Calculated properties

Q: What does r2SCAN meta-GGA give for a Na–Hf defect pair (Na_i–Hf_Si) in α-quartz SiO2 (space group P3221, #154) (total magnetic moment 1 μB for q = 0 and 0 μB for q = -1) (remark: one charge is never the lowest (negative U))?
A: The ΔQ (0/-1) is 16.10 amu^½ Å and the largest atomic displacement between the 0 and -1 charge states is 1.52 Å.

Task: estimate the RPBE on r²SCAN geometries result for Be diffusing interstitially in Ta4N5 (space group I4/m, #87) (remark: not checked against measurements; a lower path may be missing).
Answer: migration energy along [001] 4.40 eV, upper bound on the migration barrier for three-dimensional diffusion 4.40 eV and transition-state solution energy of Be, highest saddle, vs. elemental bulk Be 5.38 eV

Q: What does r²SCAN with semicore states give for an O atom (bonded to 3 Ga at 1.87 to 1.94 Å) in gallium zinc oxide (amorphous, 5 Ga per 1 Zn) (quenched, defect-free, sample ID 4) (remark: such values missed their lab check; a learned potential made the glass)?
A: The NQCC C_Q for ¹⁷O is 5.29 MHz.

Q: What does PBEsol on r²SCAN geometries give for an extra Na atom in amorphous GeSe (Fermi level at mid-gap) (remark: not checked against measurements; a learned potential made the glass)?
A: The q of the most stable charge state is 1 e.

Task: estimate the HSE06 hybrid DFT result for N on Se's site next to Re on W's site in 2H-WSe2 (space group P63/mmc) (2H polytype, at the measured lattice, charge 0, Cs symmetry, local vibrational mode: the 2nd highest of 4).
Answer: ω_harm 574 cm⁻¹

Task: estimate the r2SCAN meta-GGA result for Br trapped at a vacancy of Si in Ni3Si (space group Pm-3m) (Br next to 12 Ni).
Answer: lowest of the three local vibrational mode energies of Br (host atoms fixed) 17 meV, Br vibrational energy ħω (middle of three modes, frozen host lattice) 17 meV and vibrational quantum hν of Br in a rigid host (stiffest of three modes) 17 meV

Q: What does HSE06 hybrid DFT give for an As atom (bonded to 1 H at 1.52 Å, 1 Ga at 2.50 Å and 1 In at 2.65 Å; bonded to the added H; 0.8 Å into the In0.5Ga0.5As from the interface) at a regular As-As bond with added 2 H (charge 0; 1.2 Å into the In0.5Ga0.5As from the interface) in a stack of Al2O3 on the As-terminated In0.5Ga0.5As(001) surface (remark: one small model of the interface; the alloy is an ordered stand-in; atoms move off their sites)?
A: The IAO partial charge on As in the ground state is -0.16 e.

Q: What does DFT (PBEsol) give for N at the Ir/β-Si3N4 coincidence phase boundary, (111) plane of Ir against (0001) plane of β-Si3N4 (one solute atom per 1.60 nm², with Si3N4 strained 3.2% and 3.2% to fit a 25:3 surface-cell match at 30° rotation) (remark: the same calculation in r2SCAN missed its lab check; an idealized interface, with no sites tried inside the Si3N4; may include a gain of the host's own; the fracture surfaces are metastable; includes a transfer of charge that parted faces wouldn't have)?
A: The Δ(2γ_int) per solute atom in the Rice-Wang model, solute on the Si3N4 fracture surface (negative = embrittling) is 1.24 eV.

Q: What does HSE06 hybrid DFT give for Ru on Al's site in wurtzite AlN (space group P63mc) (charge -1, spin 1, about C3v symmetry, nucleus: Al with 4 N at 1.86 to 1.93 Å, 3.21 Å from the atom with the most spin, mean of 3 alike) (remark: the ground state is unsure; the isotropic part lacks core polarization)?
A: The ²⁷Al Fermi contact coupling A_iso is 4.80 MHz and the axial part b of the aluminum-27 hyperfine interaction (A∥ = A_iso + 2b) is 0.53 MHz.

Task: estimate the G0W0@ωB97X-D3(BJ)//ωB97X-D3(BJ) result for gaseous GeF3 (name: trifluorogermyl radical) (remark: not checked against measurements).
Answer: E_B of occupied level 1 (numbered from the HOMO, degenerate levels grouped) 11.7 eV, E_B of occupied level 2 (numbered from the HOMO, degenerate levels grouped) 15.5 eV, E_B of occupied level 3 (numbered from the HOMO, degenerate levels grouped) 15.7 eV, E_B of occupied level 4 (numbered from the HOMO, degenerate levels grouped) 16.1 eV, E_B of occupied level 5 (numbered from the HOMO, degenerate levels grouped) 16.4 eV and E_B of occupied level 6 (numbered from the HOMO, degenerate levels grouped) 17.0 eV

Q: What does RPBE//rev-vdW-DF2 give for the reaction HfHCpCl2* → HfCpCl2* + H* on Hf/N-terminated HfN(100)?
A: The E_a from the adsorbed reactant is 1.00 eV.

Task: estimate the ωB97X-D3(BJ) result for the reactant complex of the gas-phase protolysis ScCl3 + PH3 → Sc(PH2)Cl2 + HCl (singlet).
Answer: ΔS(298 K, 1 bar) relative to separated reactants -135.0 J/(mol K) and Σq_Hirshfeld (atoms of reactant 1) -0.32 e

Q: What does PBEsol on r²SCAN geometries give for the recoil ejection of O from the surface of initially clean Al(110) with 8.9 O atoms added per nm² (O knocked outward at 0° to the surface normal, no atom higher, 2 O-Al bonds to the substrate, 0.90 nm² supercell at 0 K) (remark: the same calculation in r2SCAN missed its lab check on differences between elements' cohesive energies)?
A: The E_removal (neutral O to infinite separation, unrelaxed) is 8.84 eV.

Q: What does r2SCAN meta-GGA give for P substituting for the Si of a Si dangling bond with three N back-bonds near the interface of Si3N4 on the polar faces of Al0.25Ga0.75N (1.0 Å inside the a-Si3N4 layer, measured from interface 2 with the N-face (000-1) of Al0.25Ga0.75N) (remark: one site in one model; one charge is only metastable; the same calculation in HSE06 missed its lab check)?
A: The (0/-1) charge transition level above the VBM of Al0.25Ga0.75N is 2.96 eV.

Q: What does harmonic transition-state theory on rev-vdW-DF2 give for Si2H6* → 2 SiH3* over the (111) face of C54-structured TiSi2, Si-terminated and bearing 1.7 C6H6 per nm² (surface cell area 1.82 nm²) (remark: this method missed its lab check on clean surfaces' barriers; an adsorbed state may be short-lived; it may split as it lands; the saddle is mainly another motion than the bond's breaking; further bonds break past the saddle)?
A: The lg(k_fwd/s⁻¹) at 200 °C is 10.7, the lg(k_fwd/s⁻¹) at 300 °C is 10.9 and the lg(k_fwd/s⁻¹) at 400 °C is 11.0.

Task: estimate the harmonic transition-state theory on optB88-vdW//rev-vdW-DF2 result for the surface reaction SiH2I2* → SiHI2* + H* on nickel-terminated δ-Ni2Si(100) (axes b < a < c) precovered with 5.7 iodine atoms/nm² (surface cell area 1.05 nm²) (remark: the same calculation in rev-vdW-DF2 missed its lab check on clean surfaces' barriers).
Answer: base-10 logarithm of the per-site reverse rate constant in s⁻¹ at 300 °C and unit coverages 8.6 and log₁₀ of the reaction probability per gas-surface collision at 300 °C, without blocking by the layer 0.0

Q: What does PBEsol on r²SCAN geometries give for vacancy-assisted Pt migration in VN (space group P-6m2, #187) (occupying the V lattice site, associated with a missing V atom) (remark: not checked against measurements; a structure wasn't relaxed in its final electronic state)?
A: The vacancy–solute binding energy, positive for attraction is 1.07 eV.

Q: What does PBEsol on rescaled r²SCAN geometries give for a free-standing [0001] NW (diameter 0.42 nm) of Ni2Al3 (space group P-3m1, #164) (wire stoichiometry Al3Ni2, 5 atoms in the 1D unit cell, temperature 300 K, axial current flow) (remark: not checked against measurements; run without spin, though it may be magnetic)?
A: The Sharvin conductance at a Fermi-level offset of -0.2 eV is 1.95 G₀, the Sharvin conductance at a Fermi-level offset of -0.1 eV is 2.02 G₀, the Sharvin conductance at a Fermi-level offset of +0.1 eV is 2.97 G₀ and the Sharvin conductance at a Fermi-level offset of +0.2 eV is 2.90 G₀.

Q: What does r²SCAN ΔSCF on r²SCAN+rVV10 geometries give for a surface Ta atom (bonded to 10 Ta, and to 2 N of the adsorbate; 0.1 Å below the adsorbate-free surface's top heavy atom; one of 2 alike) beside reacted N2O (split into N2 (on Ta) and O (on Ta)) on pristine tantalum (110) substrate (adsorbed at an areal density of 0.81/nm²) (remark: other products may be lower)?
A: The Ta 4f7/2 binding energy (referenced to the Fermi level, calibrated to one measured line) is 22.20 eV, the Ta 4f7/2 BE shift from the substrate signal is 0.63 eV, the ΔBE_initial(Ta 4f7/2) vs. substrate peak is 0.65 eV and the Ta 4f7/2 core-level shift from the substrate line (final-state part only) is -0.02 eV.

Q: What does HSE06 (partly with r²SCAN force constants) + T-matrix and Boltzmann transport give for Fe on the Ga site (FeGa) in monoclinic Ga2O3 (octahedral Ga site, charge state +1, 2 unpaired electrons, no free-carrier scattering, 1×10²⁰ cm⁻³, 300 K, RTA) (remark: the same calculation in r2SCAN missed its lab check on dopants that give free carriers; the defect's scattering is probably a little low; leaves out scattering by the defect's spin or reorientation; the change in the bonds probably reaches beyond the atoms calculated)?
A: The frequency below which phonons contribute 50% of κ_L is 2.2 THz and the Λ_ph at 50% cumulative κ_ph is 76 nm.

Task: estimate the r2SCAN meta-GGA result for an ordered alloy with As substituting for 1 of 16 W atoms in W (space group Im-3m, #229) (W15As cell in Pm-3m, no net charge, uniaxial-stress tension in [100], other stress components zero).
Answer: transverse strain along [010] at 1% tensile strain -0.3 %, transverse strain along [010] at 2.5% tensile strain -0.8 %, transverse strain along [010] at 5% tensile strain -1.5 %, transverse strain along [010] at 7.5% tensile strain -2.3 %, transverse strain along [010] at 10% tensile strain -3.1 % and transverse strain along [010] at 12.5% tensile strain -3.9 %

Task: estimate the HSE06-D3(BJ)//r²SCAN+rVV10 result for the etch step (*Si)2(*SiH)Si(NH2) + HBr(g) → (*Si)(*SiH)SiBr(NH2) + *SiH (HBr breaking the Si-Si back bond) on Si(100)-(2×1), with one NH2 and one H on each dimer, and every NH2 on the same side of the row (1.18 nm² cell) (remark: not checked against measurements; a proton is already shared or passed in the adsorbed state).
Answer: energy change on adsorption of the intact reactant (negative if bound) -1.13 eV

Task: estimate the rev-vdW-DF2 result for the fragmentation of surface-bound Si3H8 into surface-bound SiH3SiH2 and SiH3 on silicon-terminated Mo3Si(110) with 8.9 predeposited silicon atoms per square nanometer (surface cell area 1.35 nm²) (remark: this method missed its lab check on clean surfaces' barriers; it binds differently on the clean surface).
Answer: difference in gas-referenced transition-state energy between the covered and clean surfaces (covered − clean) 1.88 eV

Q: What does r²SCAN + Landauer transport give for interstitial N at the Σ5 (310)[001] symmetric tilt grain boundary in θ-CuAl2 (1.1 solutes per nm² of boundary) (remark: this method missed its lab check on pure metals' clean boundaries; may include another fault beside the boundary; may not be converged)?
A: The Δγ_GB (specific resistance change from the clean GB) is 0.198 fΩ m², the AR is 0.700 fΩ m², the 1 − T̄ (T̄ = mean electron transmission probability) is 39.3 % and the area-normalised Landauer conductance, G/A is 0.5617 ×10¹⁵ S/m².